r2SCAN+rVV10 predicts that Ba₂NiZrS₅ (space group Cmc2₁, No. 36) has a shear modulus of 24.6 GPa, a Young's modulus of 63.4 GPa, a Poisson ratio of 0.29, a density of 4.42 g/cm³, a hydrostatic bulk modulus of 48.2 GPa and a universal anisotropy index of 1.1. r2SCAN+U predicts that Ca3Mn2Si3O12 (space group I41/a) has a shear modulus of 63.8 GPa, a Young's modulus of 167 GPa, a Poisson ratio of 0.31, a density of 3.82 g/cm³, a hydrostatic bulk modulus of 149 GPa and a universal anisotropy index of 0.08.